Computed values

Crystal  System  Theory  Remark  ¹⁹F isotropic hfc constant [MHz]  Axial component b of the fluorine-19 hyperfine interaction (A∥ = a_iso + 2b) [MHz]
m-hafnium dioxide  pair made of a F substitutional on O and H in an interstitial position, charge -1, spin 1/2, on the O site with 3 Hf at a mean 2.08 Å, about C1 symmetry, nucleus: F with 1 H at 2.14 Å and 3 Hf at 2.18 to 2.27 Å, part of the defect, 2.19 Å from the atom with the most spin  PBEsol on HSE06 geometries  this charge is never the stable one; in a test radical the isotropic part was over 25% off the all-electron value  15.8  5.04
zinc blende Si0.5Ge0.5  pair made of a Ge vacancy and F in an interstitial position, an ordered alloy, charge -2, spin 1/2, about Cs symmetry, nucleus: F with 1 Si at 1.62 Å, part of the defect, 2.77 Å from the atom with the most spin  PBEsol on HSE06 geometries  rough, as it's sensitive to the k-mesh; in a test radical the isotropic part was over 25% off the all-electron value  -1.00  6.27
gallium(III) nitride  pair made of a F substitutional on N and a Ga vacancy, charge +1, spin 1, about Cs symmetry, nucleus: F with 3 Ga at 2.08 to 2.11 Å, part of the defect, 3.6 Å from the atom with the most spin  r²SCAN on HSE06 geometries  the ground state is unsure; in a test radical the isotropic part was over 25% off the all-electron value  -6.81  0.82
cubic indium sesquioxide  pair made of a Ge substitutional on In and F in an interstitial position, charge +1, spin 1/2, on the In site with 6 O at a mean 2.18 Å, about C1 symmetry, nucleus: F with 2 In at 2.10 to 2.14 Å and 1 O at 2.34 Å, part of the defect, 2.34 Å from the atom with the most spin  r²SCAN on HSE06 geometries  a lower, rearranged state exists; in a test radical the isotropic part was over 25% off the all-electron value  88.1  115